Crystal & Symmetry & System & Functional & Remark & Result \\
\hline
amorphous InGaZnO_x (In/Ga/Zn molar ratio 1/4/1) & - & In atom (bonded to 5 O; to 4 O without the defect; 2.76 Å from the defect) at an O vacancy holding two H (charge +2; as one H on metal and a hydroxyl; the missing O was bonded to 1 In, 1 Ga and 1 Zn; nearest metals Ga at 2.0 Å, In at 2.2 Å, Zn at 2.2 Å, Ga at 3.2 Å and Ga at 3.8 Å) & HSE06 on r2SCAN geometries & such values missed their lab check, which had only other elements; a learned potential made the glass & C_Q (e²qQ/h) of ¹¹⁵In 197 MHz \\
the gas-phase protolysis GeCl4 + HBr → GeBrCl3 + HCl & - & - & ωB97M-V//ωB97X-D3(BJ) & this method missed its lab check on activation energies & activation enthalpy at 298 K relative to the separated reactants on the singlet surface 137.0 kJ mol⁻¹ \\
a-HfSiO$_4$ & - & reaction Hf-O + CH3OH → Hf-OCH3 + H-O of one molecule with one Hf-O bond, reaction product at a typical 2.11 Å bond, attacked Hf 6-fold coordinated by O, leaving O bound to 1 Si and 2 Hf at 92° and 135° to the bond & r2SCAN+rVV10 & a learned potential made the glass; other bonds change too; the attacked bond doesn't fully break & interatomic distance from the attacked Hf center to the leaving-group O 2.38 angstrom; d(Hf–O) between the attacked atom and the O from the molecule 2.22 angstrom; O(molecule)–H(transferred) distance 2.29 angstrom; leaving O–transferred H separation 0.98 angstrom \\
the reaction CHCHCHCHCCH2C* + O* → CHCCHCHCCH2C* + OH* on Ir(100) & - & - & r2SCAN+rVV10//rev-vdW-DF2 & not checked against measurements & reaction energy at infinite separation of the adsorbed species -0.72 eV \\
otherwise clean GaN(10-10), with one Si atom in the nearest like top site that isn't bonded to the site & - & reaction NH3(g) + CH3* → NH2* + CH4(g) (exchange with a surface group; the molecule's H atom bonds to the surface group's C atom, and the rest of the molecule stays on the surface) at a surface Ga atom, a neighbouring N bears H, 1.32 nm² cell & r2SCAN+rVV10 & not checked against measurements; a barrierless path may exist; its electronic state is in doubt & surface reaction barrier from the adsorbed reactant, E$_{act}$ 1.07 eV; apparent activation energy (TS relative to the separated reactants) -0.90 eV; E$_a$,rev (from adsorbed products) 0.46 eV \\
β-Ga$_2$O$_3$ & C2/m, #12 & (Be$_{\mathrm{Ga}}$ + H$_{\mathrm{i}}$) complex, ground-state configuration in each charge state & r2SCAN & not checked against measurements & minimum principal component of the elastic dipole tensor for q = 0 (positive = expansive) -9.2 eV; P$_2$ (q = 0), elastic dipole tensor eigenvalue with P$_1$ ≤ P$_2$ ≤ P$_3$ (positive for expansion) -8.8 eV; largest eigenvalue of the defect force-dipole tensor at charge 0 (positive when the defect expands the lattice) -3.5 eV \\
near-interface V_Si at SiO$_2$/relaxed Si$_{0.75}$Ge$_{0.25}$(001) & - & 1.2 Å into the Si0.75Ge0.25 from interface 1, at a site bonded to 1 Ge + 1 O + 2 Si & HISS & one site in one model; one charge is only metastable; includes a wider rearrangement of the stack; the carrier is trapped on other atoms nearby; its rebonding leaves an atom further out short of a bond; the same calculation in HSE06 missed its lab check & +2/+1 CTL relative to the Si$_{0.75}$Ge$_{0.25}$ VBM -1.38 eV \\
diffusion of the pair of substitutional Ru and a vacancy on Al sites along the Σ3 (112)[1-10] symmetric tilt grain boundary in CsCl-type IrAl & - & - & r2SCAN & not checked against measurements; the defect's lowest form includes an antisite, and might come apart; a path might leave an antisite behind; not relaxed in its magnetic state & migration barrier along [1$\bar{1}$0] 2.53 eV \\